MgRu2Sn (space group Fm-3m) / r²SCAN / interband ε2 (3 eV): 9.9 / interband ε2 (5 eV): 3.7
Bi₂K₂LiLu (space group Ibam) / r2SCAN+rVV10 / formation energy: -0.72 eV/atom
Mn2O(PO4) (space group Pnma) / r2SCAN+U / nearest neighbours (P–O): 1.50 Å / nearest neighbours (Mn–O): 1.91 Å
Rb2HgTeSe (space group P21/m) / r2SCAN+rVV10 / nearest neighbours (Hg–Se): 2.51 Å / nearest neighbours (Hg–Te): 2.84 Å / nearest neighbours (Rb–Se): 3.30 Å
Ag₂O₄Ru (space group C2/m) / r²SCAN / plasma frequency: 1.50 eV / rms Fermi velocity: 2.07 ×10⁵ m/s / resistivity times mean free path: 51.0 ×10⁻¹⁶ Ω m² / lowest plasma frequency: 1.15 eV / highest plasma frequency: 1.72 eV / resistivity times mean free path along best axis: 42.5 ×10⁻¹⁶ Ω m²
Rb₃Cm(PO₄)₂ (space group P3̄m1) / r²SCAN / field gradient Vzz (P): -2.71 ×10²¹ V/m² / field gradient's asymmetry (P): 0.00
BaCr10S16 (space group P-1) / r²SCAN / elastic constant (C44): 36.0 GPa / elastic constant (C55): 37.2 GPa / elastic constant (C66): 42.5 GPa / elastic constant (C14): -6.4 GPa / elastic constant (C15): 0.0 GPa / elastic constant (C16): 0.0 GPa
MgPdTe (space group F4̄3m) / r²SCAN / nearest neighbours (Mg–Pd): 2.75 Å / nearest neighbours (Pd–Te): 2.75 Å
Br₆GaLiRb₂ (space group Fm3̄m) / r2SCAN+SOC / valence split off energy: 0.31 eV / valence spin splitting: 0.00 meV / valence spin splitting coefficient α: 0.00 eV Å / conduction spin splitting: 0.00 meV / conduction spin splitting coefficient α: 0.00 eV Å
Cl₄I₂MoRb₂ (space group I4/mmm) / r2SCAN+U+rVV10 shifted to the HSE06 gap / refractive index at long wavelengths: 1.99 / electronic permittivity: 3.97 / refractive index at 589 nm: 2.10 / birefringence at long wavelengths: 0.098 / birefringence at 589 nm: 0.132 / onset of direct absorption at 1 per μm: 2.99 eV
F₅N₂Sb (space group Immm) / HSE / theoretical least direct gap: 6.72 eV / theoretical band gap with spin-orbit coupling: 6.51 eV / theoretical least direct gap with spin-orbit coupling: 6.73 eV
C₂H₅N₄O₃PZn (space group P2₁/c) / r2SCAN+rVV10 / field gradient Vzz (Zn): -2.99 ×10²¹ V/m² / field gradient's asymmetry (Zn): 0.93 / quadrupole coupling size (Zn): 8.81 MHz / highest NQR line (Zn): 2.36 MHz / field gradient Vzz (P): -1.45 ×10²¹ V/m² / field gradient's asymmetry (P): 0.76
In₂Pd₈Sn (space group Immm) / r²SCAN / field gradient Vzz (In): -4.88 ×10²¹ V/m² / field gradient's asymmetry (In): 0.56 / quadrupole coupling size (In): 91.0 MHz / highest NQR line (In): 14.8 MHz / field gradient Vzz (Sn): 6.85 ×10²¹ V/m² / field gradient's asymmetry (Sn): 0.59
HfNTi (space group P3m1) / r²SCAN / site moments (Ti): 0.09 μB
LaCo3Cr4O12 (space group Im-3) / r2SCAN+U shifted to the HSE06 gap / refractive index at long wavelengths: 2.56 / electronic permittivity: 6.57 / refractive index at 589 nm: 2.96 / onset of direct absorption at 1 per μm: 2.31 eV / theoretical onset above band gap: 0.02 eV / onset of direct absorption at 10 per μm: 2.44 eV
Ac₃NpRb₃S₈ (space group R3̄m) / r2SCAN+rVV10 / effective density of valence states at 300 K: 4.2e+19 per cm³ / distance to the next valence band of its spin: 0.07 eV / distance to the valence top of the other spin: 0.76 eV